Formula  Space group  Case  Method  Remark  Result
NiSi (nickel monosilicide)  Pnma  random distribution of C on the Si sublattice, Si-site fraction 12%, overall site fraction 6.2/100  DFT (PBEsol)  -  DOS at EF 0.31 states/(eV atom)
Cu (copper)  Fm-3m  N atoms randomly occupying interstitial sites, concentration of 12.0 per 100 host sites  LDA on PBEsol geometries  -  DOS at EF 0.33 states/(eV atom)
NiAl  Pm-3m  free-standing 1.15 nm diameter [110] nanowire, 36 atoms per repeat, as Al18Ni18  PBEsol on rescaled r2SCAN geometries  functionals differ widely on its moments; its moments gain little, and may vanish with more k-points  DOS at EF 0.713 states/(eV atom)
Al3Sc (scandium trialuminide)  Pm-3m  freestanding (100) thin film (t = 1.02 nm), 5-atomic-layer slab, Al termination on both surfaces, ordered N overlayer adsorbed on the upper one at a coverage of 6 atoms/nm²  RPBE on rescaled r2SCAN geometries  -  DOS(EF) normalised by the number of atoms in the conductor 0.326 states/(eV atom)
RuAl (ruthenium aluminide)  Pm-3m  freestanding (110) thin film (t = 1.05 nm), 5 ML thick  PBEsol on rescaled r2SCAN geometries  functionals differ widely on its moments  DOS at EF 0.960 states/(eV atom)
RhAl (rhodium aluminide)  Pm-3m  freestanding [100]-oriented nanowire, 1.16 nm in diameter,, 24-atom Al12Rh12 repeat unit  PBEsol on rescaled r2SCAN geometries  -  DOS at EF 0.401 states/(eV atom)